- Ti2MoSi6 [C222], W substituting for Mo, 1 in 4: r²SCAN substitution energy E_sub 0.41 eV
- MoWN2 [P63/mmc]: vdW-DF2 electronic DOS in a window of about ±0.4 eV centered on the Fermi energy 0.371 states/eV per atom
- TiZrSi2, (100) surface slab, about 7 Å thick (on the ordered crystal's own axes): r²SCAN theoretical E_g 0.00 eV
- NiPd2RuGe2 [P4/nmm]: PBEsol theoretical E_g 0.00 eV